{"compound": "HCOOH(ads) → HCO(ads) + OH(ads) on Cp-precovered Ir(111) (1.9 (Cp) per nm²)", "system": "supercell area of 1.61 nm²", "method": "optB88-vdW//rev-vdW-DF2", "remark": "the same calculation in rev-vdW-DF2 missed its lab check on clean surfaces' barriers; the layer has a lower arrangement that the search missed; the clean surface's cell may differ in width", "coverage-induced shift of the transition-state energy from its clean-surface value, both relative to the gas phase [eV]": 0.01}
{"compound": "amorphous SiO2 with 4.1 F/nm²", "system": "etch step (*O)3SiF + H(g) → (*O)2SiHF + *O• (H• breaking the Si-O back bond, from the Si side), bonded neighbors of one Si in the initial state: F (1.56 Å), O (1.61 Å), O (1.62 Å), O (1.63 Å), lateral cell area 1.45 nm²", "method": "r2SCAN+rVV10", "remark": "not checked against measurements; one patch of a glass that a learned potential made; one site of one small amorphous model; the surface is metastable, as it has a lower form", "E_ads of the reactant prior to reaction (more negative = stronger binding) [eV]": -0.11, "reaction energy relative to the separated reactants [eV]": 0.98}
{"compound": "hydroxyl-terminated monoclinic HfO2 (-111) (terminal OH: 2.3 nm⁻², bridging OH: 2.3 nm⁻², H2O: 2.3 nm⁻²)", "system": "C atom (in C6H18N3Zr; bonded to 3 H and N; one of 6 alike) of the adsorbed product of the step O-H* + Zr(NMe2)4 → O-Zr(NMe2)3* + HNMe2, adsorbate coverage of 0.76 per nm²", "method": "r2SCAN ΔSCF on r2SCAN+rVV10 geometries", "remark": "not checked against measurements; the product may have lower forms", "ΔBE C 1s vs. isolated Zr(NMe2)4 molecule (C bonded to 3 H and N, 8-atom average) [eV]": -0.44, "initial-state part of the C 1s shift (relative to C bonded to 3 H and N in gaseous Zr(NMe2)4, a mean over 8 such atoms) [eV]": 0.44, "ΔEFS(C 1s) relative to C bonded to 3 H and N in gaseous Zr(NMe2)4, averaged over 8 such atoms [eV]": -0.88}
{"compound": "bare Ru(0001)", "system": "band of the C-H stretch of CH3 bonded to N (the higher in wavenumber of 2 such; 2 modes per cell) at the reacting site before the step NMe2* → MeN=CH2* + H* (earlier: NMe2 is adsorbed alone), 1.0 nm² cell", "method": "rev-vdW-DF2", "remark": "such values missed their lab check in r2SCAN+rVV10", "intensity-weighted harmonic frequency ΣI_iω_i/ΣI_i [cm⁻¹]": 2899}
{"compound": "bare Rh(111) substrate", "system": "ordered monolayer of the phosphonic acid C18H39O3P (R-PO(OH)2 → RPO3* + H2, R = octadecyl), packing density 3.22 molecules/nm², 1 per supercell", "method": "rev-vdW-DF2", "remark": "not checked against measurements", "per-molecule reaction energy ΔEr (from the uncoated surface and gaseous reactant, ΔEr < 0 favorable) [eV]": -2.22, "area-normalised energy of reaction between the uncoated substrate and the vapour (negative when exothermic) [eV/nm²]": -7.1, "bare-surface work function Φ0 [eV]": 5.46}
{"compound": "the aqueous cleavage of the Si-O bond of SiF3-OSi(OH)3 (a cluster model of SiO2) by acid hydrolysis with H3O⁺", "system": "1 further explicit water, etchant at 1 mol/L, an alternative to the lowest path found, associative path", "method": "LC-ωPBE-D3(BJ)/SMD//B3LYP-D4", "remark": "this method missed its lab check; with so few waters the barrier may be far off", "overall free-energy barrier ΔG‡ (25 °C, largest climb from the reactants or any earlier minimum) [kJ mol⁻¹]": 106.4}
{"compound": "amorphous Ga-Zn oxide (Ga:Zn = 1:2)", "system": "O atom (bonded to 1 Ga and 3 Zn; 3.81 Å from the defect) at interstitial H (charge +1; as a hydroxyl; nearest metals Ga at 2.5 Å, Zn at 2.5 Å, Zn at 2.8 Å, Ga at 3.0 Å and Zn at 3.3 Å)", "method": "LAK on r2SCAN geometries", "remark": "such values missed their lab check; a learned potential made the glass; includes a lasting rearrangement of the glass", "electric quadrupole coupling constant C_Q of the O-17 nucleus [MHz]": 3.28}
{"compound": "ordinary bond between two Si atoms near the boundary between SiO2 and Si0.75Ge0.25(001) epitaxially strained to Si", "system": "1.6 Å into the Si0.75Ge0.25 from interface 1, total charge 0, reaction: Si-Si + H2S → Si-SH + H-Si", "method": "r2SCAN + harmonic transition-state theory", "remark": "one path at one site in one model; an end point may not be fully relaxed; more than one step, with one saddle converged; the reactants have a lower arrangement; only H's modes are counted, with one too many at the saddle; no tunnelling; not checked against measurements", "hydrogen/deuterium rate ratio of the forward reaction at 125 °C": 1.3, "hydrogen/deuterium rate ratio of the forward reaction at 400 °C": 1.2}
{"compound": "gaseous SbO2(OH)", "system": "name: hydroxodioxoantimony", "method": "binary-encounter-Bethe (BEB) theory on Hartree-Fock orbitals with an ωB97M-V threshold", "remark": "this method missed its lab check", "total electron ionization (EI) cross-section maximum [Å²]": 7.74}
{"compound": "amorphous Si3N4 surface terminated with 4.3 NH2 and 4.3 NH per nm²", "system": "etch step (*N)SiF3 + HF(g) + HF(g) → *NH + HF(g) + SiF4(g) (HF breaking the last Si-N back bond, with a second HF as the proton's relay; once the site has reacted with 2 HF), at the Si atom initially coordinated to three F at 1.57, 1.58 and 1.59 Å and one N at 1.68 Å, breaking the 1.68 Å bond, 1.16 nm² supercell", "method": "r2SCAN+rVV10", "remark": "one patch of a glass that a learned potential made; one site of one small amorphous model; the reference surface relaxed to a lower form; the saddle covers only a later part of the step; the surface is metastable, as it has a lower form", "out-of-plane dipole change per cell at the transition state (relative to the surface before reaction, positive outwards) [e Å]": -0.32, "Hirshfeld charge on the reacting N atom at the transition state [e]": -0.33, "Hirshfeld charge on the reacting Si atom at the transition state [e]": 0.60}
{"compound": "the aqueous cleavage of the Si-N bond of Si(NH2)2F-NHSiH3 (a cluster model of silicon nitride) by water (helped by H2SO4)", "system": "3 further explicit waters, etchant at 1 mol/L, its parts already together, associative path", "method": "ωB97M-V/SMD//B3LYP-D4", "remark": "this method missed its lab check", "ΔG of the reactant complex vs. separated reactants (25 °C) [kJ mol⁻¹]": -6.6, "ΔG of TS1 for Si-O bond formation at 25 °C with respect to the separate reactants [kJ mol⁻¹]": 3.1}
{"compound": "free-standing (100) slab of tetragonal (P42/nmc) Hf0.5Zr0.5O2 with 8 cation layers", "system": "indices in the a, b, c = 3.6, 3.6, 5.2 Å setting, Hf/Zr alternating plane by plane, after adsorption of 1 H2O per side per 37 Å² cell", "method": "r2SCAN+rVV10", "remark": "not checked against measurements; it may have no barrier to the lower form; only metastable", "average cation Bader charge in cation layer 1 from the surface (averaged over both surfaces) [e]": 2.63, "average cation Bader charge in cation layer 2 from the surface (averaged over both surfaces) [e]": 2.68, "average cation Bader charge in cation layer 3 from the surface (averaged over both surfaces) [e]": 2.67, "average cation Bader charge in cation layer 4 from the surface (averaged over both surfaces) [e]": 2.68}
{"compound": "ordered ZnSe0.25S0.75", "space_group": "P-43m", "system": "Nb_Zn center, ordered phase of the alloy", "method": "HSE", "nearest-neighbor Nb-S distance (charge state +3) [Å]": 2.30, "off-center distance of the Nb dopant, charge state +3 [Å]": 0.02, "nearest-neighbor Nb-S distance (charge state +2) [Å]": 2.35, "off-center distance of the Nb dopant, charge state +2 [Å]": 0.06, "nearest-neighbor Nb-S distance (charge state +1) [Å]": 2.42, "off-center distance of the Nb dopant, charge state +1 [Å]": 0.05}
{"compound": "monoclinic ZrO2", "space_group": "P21/c", "system": "H_i–Al_Zr pair, charge +1, spin 1/2, about C1 symmetry, nucleus: Zr with 7 O at 2.02 to 2.33 Å, 2.14 Å from the atom with the most spin", "method": "HSE", "remark": "a lower, rearranged state exists; the isotropic part is numerically unsure by about 3 MHz; the isotropic part lacks core polarization", "A(⁹¹Zr) principal value (smallest in magnitude) [MHz]": 12.0, "zirconium-91 principal hyperfine coupling (intermediate in magnitude) [MHz]": 13.2, "⁹¹Zr principal hyperfine coupling constant of largest magnitude [MHz]": 14.1}
{"compound": "amorphous phase of In-Ga-Zn-O with 2:3:1 cation stoichiometry", "system": "O atom (bonded to 1 In, 2 Ga and 1 Zn; 2.68 Å from the defect) at an O vacancy holding two H (charge 0; as two H on metals; the missing O was bonded to 1 In and 2 Ga; nearest metals In at 1.9 Å, Ga at 2.0 Å, Ga at 2.5 Å, Ga at 3.2 Å and Ga at 3.6 Å)", "method": "r²SCAN", "remark": "such values missed their lab check; a learned potential made the glass; includes a lasting rearrangement of the glass", "electric quadrupole coupling constant C_Q of the O-17 nucleus [MHz]": -2.32, "electric field gradient asymmetry parameter": 0.63}
{"compound": "Au", "space_group": "Fm-3m", "system": "Li diffusing by the vacancy mechanism, on the Au sublattice, in a pair with one Au vacancy", "method": "RPBE on r2SCAN geometries", "remark": "the same calculation in r2SCAN missed its lab check on differences between solutes", "activation energy for diffusion including vacancy formation, thermal equilibrium vacancies [eV]": 0.80, "activation energy of diffusion at a fixed vacancy concentration [eV]": 0.52}
{"compound": "reaction MoCp(CO)2(NO)(g) + 8/3 O3(g) → Mo(s) + 4 CO2(g) + 3 CO(g) + 5/2 H2(g) + 1/2 N2(g)", "method": "r2SCAN+rVV10//rev-vdW-DF2", "remark": "this method missed its lab check, putting depositions too far uphill", "electronic energy change of the reaction, ΔE [eV]": -18.62, "ΔG_rxn (200 °C, each gas at 1 bar) [eV]": -23.19, "ΔG_rxn (300 °C, each gas at 1 bar) [eV]": -24.03, "ΔG_rxn (400 °C, each gas at 1 bar) [eV]": -24.88}
{"compound": "amorphous form of Ga2O3", "system": "O atom (neighbours Ga at 1.92 Å (which has 4 O), Ga at 2.00 Å (4 O), Ga at 2.01 Å (5 O), Ga at 2.34 Å (5 O); 2.07 Å from the defect) at an O vacancy (charge +2; the missing O was bonded to 3 Ga; nearest metals Ga at 1.7 Å, Ga at 2.1 Å, Ga at 2.8 Å, Ga at 3.1 Å and Ga at 3.6 Å), spectral broadening 1 eV, measured ZnO peak used as the energy calibration standard", "method": "r2SCAN with a full core hole", "remark": "such values missed their lab check; a learned potential made the glass; includes a lasting rearrangement of the glass", "O K-edge absorption onset at a cross section of 0.25 Mb [eV]": 532.53, "normalized first moment of the O K-edge XAS spectrum over 528–548 eV [eV]": 538.31, "1st peak energy in O K-XANES (of 2 peaks) [eV]": 533.8, "hν at the 2nd of 2 O K-edge absorption maxima [eV]": 538.3}
{"compound": "2H-AlN", "system": "Si_Al–Sc_Al pair, lowest formation energy configuration for each q", "method": "HSE", "remark": "not checked against measurements", "trap level Et − Ev (+/0) [eV]": 5.11, "rate of change with pressure of ET − EV for the (+1/0) level [meV/GPa]": 14, "pressure coefficient of the energy separation from the (+1/0) level up to the CBM [meV/GPa]": 30}
{"compound": "ZnInGaO4", "space_group": "R3m", "system": "Nb_Ga center, ordered model, q = +2, n_def = 1×10²⁰ cm⁻³, without phonon-carrier scattering", "method": "HSE06 (partly with r2SCAN force constants) + T-matrix and Boltzmann transport", "remark": "the same calculation in r2SCAN missed its lab check on dopants that give free carriers; the defect's scattering is probably a little low; the real, disordered material conducts heat much less well", "lattice thermal conductivity along the c axis at 300 K [W m-1 K-1]": 16.6}
{"compound": "GaAs(110) surface without adsorbates", "system": "reaction MeOH → OMe* + H* (dissociative adsorption), 1.35 nm² supercell", "method": "transition-state theory on rev-vdW-DF2//r2SCAN+rVV10", "remark": "r2SCAN+rVV10 missed its lab check on barriers", "decadic logarithm of the rate per available site in 1/s, from the gas phase over the barrier, at 1 Torr and 100 °C": -4.6, "decadic logarithm of the rate per available site in 1/s, from the gas phase over the barrier, at 1 Torr and 200 °C": -3.3, "decadic logarithm of the rate per available site in 1/s, from the gas phase over the barrier, at 1 Torr and 300 °C": -2.4, "decadic logarithm of the rate per available site in 1/s, from the gas phase over the barrier, at 1 Torr and 400 °C": -1.8, "log10 k_ads→TS (k in s⁻¹) at 100 °C": -3.7, "log10 k_ads→TS (k in s⁻¹) at 200 °C": -0.2}
{"compound": "Al", "space_group": "Fm-3m", "system": "Rh migration by the vacancy mechanism, on Al's site, paired with a vacancy of Al", "method": "optB86b-vdW on r2SCAN geometries", "remark": "not checked against measurements", "3D migration barrier [eV]": 1.31, "energy of the highest solute–vacancy exchange transition state above the lowest-energy solute–vacancy pair [eV]": 1.31, "vacancy–solute binding energy, positive for attraction [eV]": -0.04}
{"compound": "elementary step SiFI3* + * → SiI3* + F* on Mo5Si3(110) with Si termination", "method": "RPBE//rev-vdW-DF2", "remark": "the path may rise further; only an estimate, as no saddle converged; further bonds break past the saddle", "transition-state energy relative to the gas-phase reactant [eV]": 0.48}
{"compound": "CoSi2", "space_group": "Fm-3m", "system": "interstitial Cr diffusion", "method": "optB86b-vdW on r2SCAN geometries", "local magnetic moment on Cr in the transition state [μB]": 1.73}